First-principles data

1. Si(111) covered by 1 ML Cl (one per top Si atom), etch step H(g) → H (on its neighbour Si), with none of the surface's bonds parted (the first reaction of H• near the Si-Si back bond of (*Si)3SiCl), surface area of 1.15 nm² per cell: transition-state theory on HSE06-D3(BJ)//r2SCAN+rVV10 with a CCSD(T) cluster correction (remark: this method missed its lab check on barriers; another bond may react more easily; semilocal DFT tends to lower or remove radicals' barriers; the saddle may be that of another motion) log10 of the rate of crossing the barrier in s⁻¹ (from the gas at 1 Torr, per free site, 25 °C) 0.3, log10 of the rate of crossing the barrier in s⁻¹ (from the gas at 1 Torr, per free site, 250 °C) 2.4, log10 of the rate of crossing the barrier in s⁻¹ (from the gas at 1 Torr, per free site, 600 °C) 3.5
2. loss of one H atom from adsorbed SiH2CH3 to the Ni/Si-terminated NiSi(111) surface, leaving SiHCH3* and H*: harmonic transition-state theory on r2SCAN+rVV10//rev-vdW-DF2 (remark: the same calculation in rev-vdW-DF2 missed its lab check on barriers) log10 of the forward rate constant in s⁻¹ (200 °C) 9.8, log10 of the forward rate constant in s⁻¹ (300 °C) 10.2, log10 of the forward rate constant in s⁻¹ (400 °C) 10.6, log10 of the backward rate constant in s⁻¹ (300 °C, per site at unit coverages) 5.6